Computed values

Task: estimate the r2SCAN+rVV10 result for the reaction MoCl3* → MoCl2* + Cl* (further dissociation; following MoCl5 → MoCl4* + Cl* and then MoCl4* → MoCl3* + Cl*; the grafted Mo is bonded to three Mo of the surface) on Mo(110) clean surface (surface supercell of 1.12 nm²).
Answer: Bader charge of the reacting Mo atom at the transition state 0.56 e and Bader charge of the reacting Cl atom at the transition state -0.65 e